* Cu₂CdGeTe₂Se₂ in #5, F interstitial (Fᵢ): the study of a defect (r2SCAN+rVV10, against HSE06's band edges) defect's formation energy in mid-gap, under the growth that favours it 1.04 eV, interstitial's formation energy in mid-gap, from its element -2.33 eV
* Ba₃GaO₅ in #140: DFT (r2SCAN) largest atomic moment 0.51 μB, magnetisation 0.08 T, size of the spin polarisation at Fermi level 100 %, lead of parallel spins over the best other order 31 meV per magnetic atom
* HfTaN2 in P4/mmm: r2SCAN+rVV10 volume 11.0 Å³/atom
* CaNb₂O₆ (calcium metaniobate) in #200: hybrid DFT (HSE06) calculated band gap 3.26 eV
* LaAuBi₂ in #129, neutral La vacancy (V_La), La-rich: DFT (r2SCAN) defect formation energy 3.95 eV
* Ba2Ta2O7 in Cmcm, K on Ba's site: r2SCAN, against HSE06's band edges defect's donor level, below the conduction-band bottom 3.27 eV, defect's deepest level, from the nearer band edge 1.13 eV, dopant acceptor level above the valence-band top 1.13 eV
* ZrTi2N in Cmmm: DFT (r2SCAN) mean linear thermal expansion at 300 K in the full quasi-harmonic approximation by r2SCAN 6.0 10⁻⁶/K, share of the positive part of the expansion at 300 K that modes with a negative Grüneisen parameter cancel, by r2SCAN 0.00 %
* RhSe₂Cl₇ in #14, Rh-site Zn (Zn_Rh): the study of a defect (r2SCAN+rVV10, against HSE06's band edges) defect's formation energy in mid-gap, under the growth that favours it 1.22 eV
* BaAl₂Te₂Se₂ in #66: hybrid DFT (HSE06) calculated band gap 2.91 eV
* LiTl₃O₂ in #2: hybrid DFT (HSE06) calculated band gap 1.24 eV
* Pd₄ZnIn₃ in #123, (110) surface: DFT (r2SCAN) (remark: on (110), next to Pd) barrier to splitting adsorbed H2S in r2SCAN 0.29 eV, energy of H2S's fragments side by side in r2SCAN -0.77 eV, transition-state energy for splitting H2S in r2SCAN -0.036 eV
* La₃Pt₄Zn₄ in #71, (011) surface: DFT (r2SCAN) surface energy 0.98 J/m2
* CrTe₅ in #10: r2SCAN+rVV10 energy of formation -0.14 eV/atom
* AlSiCN in #156, (10-10) surface: DFT (r2SCAN) (remark: may be polar) surface energy 2.79 J/m2
* YVO₃ in #62: r2SCAN+rVV10 bulk modulus 204 GPa
* TiFe₂Co₅ in #55: DFT (r2SCAN) net moment 1.62 μB/atom
* Sb₄Te₃S₃ in #8: r2SCAN+rVV10 energy of formation -0.20 eV/atom
* Sr2Ca4N3Cl3 in P-3m1: DFT (r2SCAN) energy of formation -1.76 eV/atom
* Rb₄ZrTe₄ in #137: hybrid DFT (HSE06) calculated band gap 3.05 eV
* FeGe2 in I4/mcm, (110) surface: DFT (r2SCAN) adsorption energy of O by r2SCAN 0.018 eV
* Hf2Ni6Pt in C2/m, (11-1) surface, no spin: DFT (r2SCAN) surface energy 2.32 J/m2
* Ti₂Si in #140: DFT (r2SCAN) shear modulus 109 GPa, Young's modulus 263 GPa
* TiNi₆Zn₅ in #10, (121) surface, no spin: DFT (r2SCAN) surface energy 1.73 J/m2
* RbB₃O₅ (rubidium triborate) in #19: DFT (r2SCAN) elongation of the equilibrium shape 1.18, flatness of the equilibrium shape 2.534, share of the equilibrium shape on its main form of face 33 %, mean surface energy of the equilibrium shape 0.46 J/m², formation energy of a 5 nm particle -2.522 eV per atom, sphericity of the equilibrium shape 0.77